First-principles data

Hg4BaSb2 (space group C2/m, no. 12) / GGA-PBEsol / mean distance between the Hg site and its first-shell neighbors 3.065 Å
Hg4Pb4Se2Te3S3 (space group Pm, no. 6) / GGA-PBEsol (remark: doubtful: the result may have an error that comes from the set-up or the analysis) / mean distance between the Hg site and its first-shell neighbors 2.963 Å
HgCd4STe4 (space group Cm, no. 8) / r²SCAN / mean distance between the Hg site and its first-shell neighbors 2.617 Å
BaHg2BiSb (space group P21/m) / r²SCAN / mean distance between the Hg site and its first-shell neighbors 3.172 Å